{"formula": "gas-phase reaction SiHCl3 + CH3OH → SiHCl2OCH3 + HCl", "xc": "transition-state theory with Eckart tunneling on ωB97M-V//ωB97X-D3(BJ)", "remark": "this method missed its lab check on rates", "log10 of the reaction probability per collision (100 °C, high-pressure limit)": -12.0, "log10 of the reaction probability per collision (200 °C, high-pressure limit)": -10.6, "log10 of the reaction probability per collision (300 °C, high-pressure limit)": -9.7, "log10 of the reaction probability per collision (400 °C, high-pressure limit)": -9.0}